BN [F-43m], Be on B's site next to a vacancy of N, charge -1, spin 1/2, about Cs symmetry, nucleus: B with 4 N at 1.54 to 1.57 Å, 2.48 Å from the atom with the most spin, mean of 2 alike; HSE06; quadrupole coupling eQVzz/h of ¹¹B: -0.26 MHz; field-gradient asymmetry η: 0.27; net spin on the atom (in its Voronoi cell): 0.018 electrons; net s spin on the atom (in its PAW sphere): 0.004 electrons; net p spin on the atom (in its PAW sphere): 0.010 electrons